{"compound": "TiMnCu4In2", "space_group": "P4/mmm", "system": "Zr substituting for Ti, 1 in 4", "method": "DFT-r2SCAN", "DOS within ~0.4 eV of EF [states/eV per atom]": 0.370, "spin polarization around the Fermi energy [%]": 7.99, "net μ_spin per cell [μ_B]": 17.48, "largest local magnetic moment (spin contribution) [μ_B]": 4.109}